Crystal	Symmetry	Case	Theory	Remark	Result
Ti2TaV3C4	C2	-	DFT (PBEsol)	doubtful: it relaxed to a cell whose proportions differ from the given one's by over 8%	V/N 11 Å³/atom
Al$_{4}$AsS$_{3}$	I4/mmm	[001] axis strained by +3.6%, remaining dimensions unchanged	DFT (PBEsol)	-	DOS near E$_{F}$ (about ±0.2 eV) 0.326 states/eV per atom; energy relative to the unstrained structure 9.240 meV/atom; stress along the uniaxial loading direction (positive for tension) 4.457 GPa